Cu6Au5Ge (space group Immm)
functional: r2SCAN
Cu 3d PDOS per atom integrated over occupied states: 9.8
occupied Cu 3d band center relative to the Fermi level: -2.83 eV
Au 5d PDOS per atom integrated over occupied states: 9.8
occupied Au 5d band center relative to the Fermi level: -4.78 eV
Ge 4s PDOS per atom integrated over occupied states: 1.6
occupied Ge 4s band center relative to the Fermi level: -8.95 eV

Hf2Pd2Ge (space group P4/mbm)
functional: r2SCAN
Ge 4p PDOS per atom integrated over occupied states: 3.0
occupied Ge 4p band center relative to the Fermi level: -3.32 eV

Ti4InSiN2 (space group P-6m2)
functional: r2SCAN
Ti 3d PDOS per atom integrated over occupied states: 2.8
occupied Ti 3d band center relative to the Fermi level: -2.76 eV
In 5s PDOS per atom integrated over occupied states: 1.1
occupied In 5s band center relative to the Fermi level: -6.03 eV
In 5p PDOS per atom integrated over occupied states: 2.3
occupied In 5p band center relative to the Fermi level: -3.40 eV

BaCuAsS3 (space group Pbam)
functional: r2SCAN
As 4p PDOS per atom integrated over occupied states: 2.8
S 3p PDOS per atom integrated over occupied states: 4.9
centroid of the occupied S 3p PDOS (E_VBM = 0): -3.11 eV

Ti4AlSnC2 (space group P-6m2)
functional: r2SCAN
Sn 5p PDOS per atom integrated over occupied states: 2.9
C 2p PDOS per atom integrated over occupied states: 3.4
occupied C 2p band center relative to the Fermi level: -3.61 eV

Y3Cu8In (space group R3m)
functional: r2SCAN
Y 4d PDOS per atom integrated over occupied states: 2.4
occupied Y 4d band center relative to the Fermi level: -2.47 eV
Cu 3d PDOS per atom integrated over occupied states: 9.7
occupied Cu 3d band center relative to the Fermi level: -3.20 eV
In 5s PDOS per atom integrated over occupied states: 1.2
occupied In 5s band center relative to the Fermi level: -6.06 eV

Mn4AuGeC2 (space group P-6m2)
functional: r2SCAN
Mn 3d PDOS per atom integrated over occupied states: 5.6
occupied Mn 3d band center relative to the Fermi level: -3.07 eV
Au 5d PDOS per atom integrated over occupied states: 9.7
occupied Au 5d band center relative to the Fermi level: -4.85 eV
Ge 4s PDOS per atom integrated over occupied states: 1.5
occupied Ge 4s band center relative to the Fermi level: -9.45 eV

Sr2CuZn3Sn4 (space group P-4m2)
functional: r2SCAN
Sn 5p PDOS per atom integrated over occupied states: 3.6
occupied Sn 5p band center relative to the Fermi level: -2.66 eV